First-principles data

Crystal & System & Method & Remark & Energy change on reactive adsorption of the gas-phase molecule (negative if exothermic) [eV] \\
\hline
GaCl3 adsorbed on bare Si(100), with buckled dimers (p(2×2)) & coverage 0.85 per nm², reacted: split into Ga (on Si) and 3 × Cl (on Si), 3 Ga-Cl bonds opened & ωB97M-V//r2SCAN+rVV10 & the same calculation in r2SCAN+rVV10 missed its lab check; counts from the monomer, though the vapour can be largely dimers; other products may be lower & -4.10 \\
2,2,6,6-tetramethyl-3,5-heptanedione (enol) adsorbed on amorphous SiO2 with 2.1 OSiMe3 and 2.1 OH per nm² & coverage 0.69 per nm², reacted: C12H23O2 (with CH3 from the surface, on Si) & RPBE-D3//r2SCAN+rVV10 & not checked against measurements; one small patch, and a learned potential made the glass; the surface is metastable, as it has a lower form; other products may be lower & -0.83 \\
hexafluoroacetylacetone (enol) adsorbed on bare monoclinic HfO2(-111) & coverage 0.76 per nm², reacted: split into C5HO2F6 (on Hf) and H (on O), 1 O-H bond opened & rev-vdW-DF2//r2SCAN+rVV10 & not checked against measurements; other products may be lower & -2.40 \\